Calculated properties

Q: What does r²SCAN give for polar Pca2₁ HfO2 with anion-site N at 3.12% and charge-compensating O vacancies at 1.56% of the O sites (Hf32O61N2 supercell of a (111) film at +2% biaxial strain, uniform switching path through the tetragonal structure) (remark: the same calculation in r2SCAN+rVV10 missed its lab check; the tetragonal structure is distorted; real films switch at far lower fields)?
A: The intrinsic coercive field from max. dE/dP along the path, forward switching is 12.8 MV/cm and the intrinsic switching field from the maximum slope of the energy path, backward is 12.0 MV/cm.

Task: estimate the r²SCAN result for Ba- and Nb-codoped o-Hf0.5Zr0.5O2 (Pca2₁), Ba at 6.25% and Nb at 12.5% of the cation sublattice (cell relaxed to zero stress, single Hf13Zr13Nb4Ba2O64 SQS, all units switched together via the tetragonal structure) (remark: the same calculation in r2SCAN+rVV10 missed its lab check; real films switch at far lower fields).
Answer: intrinsic coercive field from max. dE/dP along the path, forward switching 10.0 MV/cm and intrinsic switching field from the maximum slope of the energy path, backward 11.5 MV/cm

Task: estimate the r²SCAN result for Pca2₁ HfO2 with 6.25% Ba on cation sites, compensated by vacancies on 3.12% of O sites ((001) film, +2% biaxial strain, Hf30Ba2O62 SQS cell, homogeneous polarization switching via Pbcm with O crossing the cation planes) (remark: the same calculation in r2SCAN+rVV10 missed its lab check; real films switch at far lower fields).
Answer: intrinsic coercive field from max. dE/dP along the path, forward switching 18.2 MV/cm and intrinsic switching field from the maximum slope of the energy path, backward 18.2 MV/cm

Task: estimate the DFT-LDA result for lithium- and silicon-codoped wurtzite AlN, with 4.17% and 8.33% of cation sites occupied, respectively (stress-free, one Al42Si4Li2N48 SQS, homogeneous ferroelectric reversal along the path through the layered-hexagonal nonpolar reference) (remark: the same calculation in r2SCAN+rVV10 missed its lab check; real films switch at far lower fields).
Answer: intrinsic coercive field from max. dE/dP along the path, forward switching 27.9 MV/cm and intrinsic switching field from the maximum slope of the energy path, backward 28.1 MV/cm

Task: estimate the DFT-LDA result for Pca2₁ HfO2 with 6.25% Y on cation sites, compensated by vacancies on 1.56% of O sites ((001) film, +2% biaxial strain, Hf30Y2O63 SQS cell, homogeneous polarization switching via Pbcm with O crossing the cation planes) (remark: the same calculation in r2SCAN+rVV10 missed its lab check; real films switch at far lower fields).
Answer: intrinsic coercive field from max. dE/dP along the path, forward switching 17.7 MV/cm and intrinsic switching field from the maximum slope of the energy path, backward 17.0 MV/cm

Task: estimate the r2SCAN+rVV10 result for Mg- and Nb-codoped o-HfO2 (Pca2₁), Mg at 6.25% and Nb at 12.5% of the cation sublattice (cell relaxed to zero stress, single Hf26Nb4Mg2O64 SQS, all units switched together via the tetragonal structure) (remark: this method missed its lab check; the tetragonal structure is distorted; real films switch at far lower fields).
Answer: intrinsic coercive field from max. dE/dP along the path, forward switching 12.5 MV/cm and intrinsic switching field from the maximum slope of the energy path, backward 14.0 MV/cm

Q: What does r2SCAN+rVV10 give for polar Pca2₁ Hf0.5Zr0.5O2 with anion-site C at 1.56% and charge-compensating O vacancies at 1.56% of the O sites (zero stress, single Hf16Zr16CO62 SQS, homogeneous polarization switching via Pbcm, O ions crossing the cation planes) (remark: this method missed its lab check; real films switch at far lower fields)?
A: The intrinsic coercive field from max. dE/dP along the path, forward switching is 17.2 MV/cm and the intrinsic switching field from the maximum slope of the energy path, backward is 17.8 MV/cm.

Task: estimate the DFT-LDA result for magnesium- and tin-codoped wurtzite GaN, with 16.7% and 16.7% of cation sites occupied, respectively (stress-free, one Ga32Mg8Sn8N48 SQS, homogeneous ferroelectric reversal along the path through the layered-hexagonal nonpolar reference) (remark: the same calculation in r2SCAN+rVV10 missed its lab check; real films switch at far lower fields).
Answer: intrinsic coercive field from max. dE/dP along the path, forward switching 32.1 MV/cm and intrinsic switching field from the maximum slope of the energy path, backward 31.9 MV/cm